Cu1 K1 Mo1 N2 (P$\bar{4}$m2); WC; density of states within about 0.2 eV of the Fermi level: 0.565 states/eV per atom
F3 In1 (P321); PET-MAD-S 1.6 (machine-learned potential); formation energy: -2.80 eV/atom; vs measured: F3 In1 (R-3c): formation enthalpy -1189 kJ/mol
Bi8 P1 Se3 (P3m1); r2SCAN meta-GGA (remark: doubtful: it includes the strain energy of another functional's geometry); formation energy: -0.05 eV/atom
Fe2 Mn1 Ni3 (C2/m); MEAM (force field) (remark: without LO-TO splitting); highest zone-center phonon frequency: 271 cm-1
SnPtS3Se (Ima2); DFT (PBE) (remark: doubtful: it includes the strain energy of another functional's geometry); formation energy: -0.35 eV/atom
ordered Ta$_{0.5}$Nb$_{0.5}$N (Pmm2), -1.2% biaxial strain in the (100) plane; DFT (PBE); density of states within about 0.4 eV of the Fermi level: 0.080 states/eV per atom; energy relative to the unstrained cell: 7.804 meV/atom; mean in-plane stress, positive in tension: -9.480 GPa
ordered GaAs$_{0.25}$Sb$_{0.75}$ (R3m); DFT (PBEsol); lattice constant a: 4.252 Å; lattice constant c: 83.06 Å; density: 5.508 g/cm³; mean distance to the nearest neighbour: 2.571 Å; shortest distance from Ga to its first shell of neighbours: 2.451 Å; longest distance from Ga to its first shell of neighbours: 2.661 Å
ordered Hf$_{0.75}$Zr$_{0.25}$O$_{2}$ (P2/m); LAK; calculated band gap: 4.38 eV
ScInN2 (C2/m), +1.2% uniaxial strain along [001]; DFT (PBE); energy relative to the unstrained cell: 1.291 meV/atom; uniaxial stress, positive in tension: 2.937 GPa
Pb1 S3 Se1 Sn3 (Imma); SevenNet-l3i5 (machine-learned potential); formation energy: -0.44 eV/atom
ordered W$_{0.5}$Mo$_{0.5}$N (Pmm2), +0.75% uniaxial strain along [100]; r2SCAN meta-GGA; volume: 10.2 Å³/atom
CaCu5-type LaCo$_{5}$; DFT (PBE); density: 8.278 g/cm³; mean distance to the nearest neighbour: 2.531 Å; lattice constant a: 5.038 Å; lattice constant c: 3.957 Å; mean distance from the La site to its 18 nearest neighbours: 3.105 Å; vs measured: density 8.05 g/cm³ (CaCu5 type), a = 5.1, c = 3.968 Å (CaCu5 type)
Sb4Se3Te3 (Pmn21), +1% biaxial strain in the (010) plane; PBE+D3(BJ); mean electron effective mass: 0.18 m_e
Al1 In1 Mn1 Ni1 (P4/mmm), +2% biaxial strain in the (001) plane; DFT (PBE); net magnetic moment: 0.71 μB/atom
O4 Rb1 Sc1 Ti1 (I4mm); MACE-MPA-0 (machine-learned potential); volume: 15.4 Å³/atom
B7 In1 N8 (Cmm2), at 8 GPa; DFT-LDA; mean electron effective mass: 0.73 m_e
P2 Zr1 (Pnma), +3% uniaxial strain along [010]; r2SCAN meta-GGA; density of states within about 0.4 eV of the Fermi level: 0.149 states/eV per atom; energy relative to the unstrained cell: 9.718 meV/atom; uniaxial stress, positive in tension: 5.956 GPa
ordered In$_{0.5}$Al$_{0.5}$As$_{0.5}$Sb$_{0.5}$ (P3m1); PBE+D3; volume: 28.9 Å³/atom
C1 Mo1 N1 Nb1 (P4/mmm); DFT (PBE); density: 8.332 g/cm³; mean distance to the nearest neighbour: 2.178 Å; lattice constant a: 3.135 Å; lattice constant c: 4.356 Å; mean distance from the Mo site to its 6 nearest neighbours: 2.204 Å
ScZrH4 (R-3m); DFT (PBE); density of states within about 0.2 eV of the Fermi level: 0.257 states/eV per atom
C2 Si1 Zr1 (P3m1); DFT-LDA; volume: 12.8 Å³/atom
ordered Ge$_{0.5}$Sn$_{2.5}$N$_{4}$ (F$\bar{4}$3m); DFT (PBEsol); calculated band gap: 0.37 eV
CoPt5GeSi5 (Pm); r2SCAN meta-GGA; calculated band gap: 0.00 eV
antifluorite Mg$_{2}$Pb, at 2 GPa; r2SCAN meta-GGA; lattice constant a: 6.725 Å; density: 5.586 g/cm³; mean distance to the nearest neighbour: 2.912 Å; shortest distance from Mg to its first shell of neighbours: 2.912 Å; longest distance from Mg to its first shell of neighbours: 2.912 Å; change in volume: -4.226 %; vs measured: Mg2Pb (antifluorite, Fm-3m) at ambient pressure: density 5.1 g/cm³; Mg2Pb (fluorite type (C1), Fm-3m) at ambient pressure: a = 6.82 Å